Simulation summary

InGaZnO4 in the amorphous phase, Ga atom (bonded to 4 O; 3.85 Å from the defect) at an O vacancy holding one H (charge +1; as H on metal; the missing O was bonded to 2 Ga and 1 Zn; nearest metals Ga at 1.8 Å, Zn at 1.8 Å, Ga at 2.9 Å, Zn at 3.8 Å and Ga at 3.9 Å) by r²SCAN (remark: such values missed their lab check; a learned potential made the glass) -> quadrupole coupling C_Q of ⁷¹Ga 11.0 MHz, field-gradient asymmetry η 0.57